DFT results

Calculations on H interstitial in low-density amorphous InGaZnO4 (5.53 g/cm³) (simulation cell of 168 atoms, sample ID 1) with r²SCAN + transition-state theory (remark: a learned potential made the glass; the activation energy is too high, to judge by measurements) yield an E_a(D) of the defect (q = +1, 100–400 °C) of 1.11 eV and a base-10 logarithm of the diffusivity prefactor D_0 in cm²/s in the +1 charge state, 100–400 °C of -1.4.